First-principles data

standard-density a-SiO2 network prepared by the bond-switch technique, one H2O molecule, static geometry at the minimum-energy site of one simulation cell, centre 2.32 Å from the closest atom of the guest-free glass, closest contact H···O = 1.85 Å by r2SCAN+rVV10 (remark: the glass is a bond-switching model) → rigid-host harmonic frequency ω of guest mode 7 (in descending order of frequency) 330 cm⁻¹, rigid-host harmonic frequency ω of guest mode 8 (in descending order of frequency) 270 cm⁻¹, rigid-host harmonic frequency ω of guest mode 9 (in descending order of frequency) 220 cm⁻¹